Simulation summary

Within PBE+D3(BJ), hexagonal RhSe2 (rhodium diselenide) in P63/mmc, No. 194 is found to have a density of 7.389 g/cm³, a mean distance to the nearest neighbour of 2.511 Å, a lattice constant a of 3.462 Å, a lattice constant c of 11.30 Å and a shortest distance from Rh to another atom of 2.511 Å. Experimentally, RhSe2 (pyrite, Pa-3) has a density of 8.03 g/cm³ (powder, experimental density).